{"formula": "cyclo[CH2CH2CH2CHCH] adsorbed on Mo(321)", "xc": "RPBE//rev-vdW-DF2", "remark": "the same calculation in rev-vdW-DF2 missed its lab check on binding energies", "harmonic free energy of adsorption at 10 Pa (200 °C) [eV]": 0.44, "harmonic free energy of adsorption at 10 Pa (300 °C) [eV]": 0.71, "harmonic free energy of adsorption at 10 Pa (400 °C) [eV]": 0.97}